the reaction (CH3)2NNH2* → N(CH3)2* + NH2* on Ir(111) precovered with 7.8 Cl per nm², 1.03 nm² cell; rev-vdW-DF2 (remark: the barrier may be too high, as the path starts above the reactants' lowest state; the saddle has no imaginary mode on a rigid slab; the layer rearranges into a higher form than its reference, and a lower one may exist; the search may have missed a lower arrangement of the layer); breaking N–N bond length in the transition state: 2.48 angstrom; net Bader charge on the adsorbate in the activated complex: -0.06 e; ZPE correction to the forward barrier: -0.11 eV
the reaction (CH3)2NNH2* → N(CH3)2* + NH2* on Rh(111) precovered with 3.0 CH2CHCH2 per nm², 1.01 nm² cell; rev-vdW-DF2; breaking N–N bond length in the transition state: 2.44 angstrom; ν_imag of the transition state (magnitude, slab frozen): 114 cm⁻¹; net Bader charge on the adsorbate in the activated complex: -0.36 e; ZPE correction to the forward barrier: -0.16 eV